r2SCAN+rVV10 predicts that a surface Al atom (bonded to 3 O; 0.5 Å below the surface's top heavy atom) of bare amorphous Al₂O₃ substrate (remark: one small patch, and a learned potential made the glass) has a shortest Al–O bond length of 1.67 angstrom and an Al-O bond length (max) of 1.76 angstrom.